Q: What does r²SCAN give for the (001) surface plane of BaAl<sub>2</sub>O<sub>4</sub> (barium aluminate) [P2<sub>1</sub>2<sub>1</sub>2<sub>1</sub>, orthorhombic] (outermost layer Al<sub>2</sub>O<sub>3</sub>, subsurface Al<sub>2</sub>O<sub>3</sub>, from the bulk band edges)?
A: The IP is 6.95 eV.

Q: What does r²SCAN with HSE06 band edges give for a C-on-P substitution in BaAu<sub>2</sub>P<sub>4</sub> [Fddd, orthorhombic]?
A: The donor level (0/+1) above E<sub>v</sub> is 0.17 eV, the donor level (0/+1) below E<sub>c</sub> is 0.51 eV, the acceptor level (-1/0) above E<sub>v</sub> is 0.58 eV and the acceptor level (-1/0) below E<sub>c</sub> is 0.11 eV.

Task: estimate the r²SCAN result for the (101) surface plane of HfZr<sub>4</sub>C<sub>5</sub> [I4/mmm, tetragonal] (outermost layer half a plane of C, subsurface Zr, C, Zr, C and Hf).
Answer: isotropic surface stress f (tensile positive) -0.1 N/m

Q: What does r²SCAN give for the (10-10) surface plane of CaAuSb [P6<sub>3</sub>mc, hexagonal] (outermost layer AuSb, subsurface 2 Ca)?
A: The vertical relaxation of surface gold (negative towards the centre of the slab) is -0.33 Å and the vertical relaxation of surface antimony (negative towards the centre of the slab) is 0.12 Å.